Calculated properties

NbS6Te2W3 in Imm2 by r²SCAN -> density of states N(E) averaged over approximately EF ± 0.4 eV 0.313 states/eV per atom
indium monoantimonide (InSb) in Pmna by r²SCAN -> density of states N(E) averaged over approximately EF ± 0.4 eV 0.499 states/eV per atom
C4Ge4PbSi6Sn in Amm2 by LDA -> density of states N(E) averaged over approximately EF ± 0.4 eV 0.245 states/eV per atom
zinc germanium diarsenide (ZnGeAs2) in Ama2 by r2SCAN+D3(BJ) -> density of states N(E) averaged over approximately EF ± 0.4 eV 0.086 states/eV per atom
Pt3Se10SnZr in P3m1, +1.6% biaxial strain in the (0001) plane by rVV10 -> density of states N(E) averaged over approximately EF ± 0.4 eV 0.249 states/eV per atom, energy relative to the unstrained structure 5.150 meV per atom, mean in-plane stress σ∥ (positive = tensile) 2.145 GPa
CrRu2ZnCd in Pmmn by GGA-PBEsol -> density of states N(E) averaged over approximately EF ± 0.4 eV 0.812 states/eV per atom
MoS4Ta in Pmmn by r2SCAN+D3(BJ) -> density of states N(E) averaged over approximately EF ± 0.4 eV 0.431 states/eV per atom, VRH shear modulus G 35.57 GPa, VRH-averaged elastic modulus E 88.61 GPa, Voigt-Reuss-Hill Poisson ratio ν_VRH 0.246
Cr2S4Zr in C2/m, spins ferromagnetic by LDA -> density of states N(E) averaged over approximately EF ± 0.4 eV 0.545 states/eV per atom, spin polarization P close to the Fermi level 21.70 %, maximum spin magnetic moment on a single atom 2.968 μ_B
RuS4 in C2/c by r2SCAN+D3(BJ) -> density of states N(E) averaged over approximately EF ± 0.4 eV 0.585 states/eV per atom
AuMn5 in Cmmm by optB86b-vdW -> density of states N(E) averaged over approximately EF ± 0.4 eV 1.313 states/eV per atom, maximum spin magnetic moment on a single atom 3.608 μ_B
AgAu2CuNi4Pb8 in C2/m, at 1 GPa by GGA-PBEsol -> density of states N(E) averaged over approximately EF ± 0.4 eV 0.542 states/eV per atom
NbSe5W in P21/m by LAK -> density of states N(E) averaged over approximately EF ± 0.4 eV 0.163 states/eV per atom